First-principles data

With r2SCAN+U, we obtain for CoCrF6Li [Cmmm] a maximum on-site magnetic moment of 2.63 μB, a net magnetization of 0.00 T and a ferromagnetic stabilization energy relative to the lowest competing magnetic order of -7 meV per magnetic atom. With r2SCAN+rVV10, we obtain for KNNb2O3 [Pmm2] a net magnetization of 0.00 μB/atom.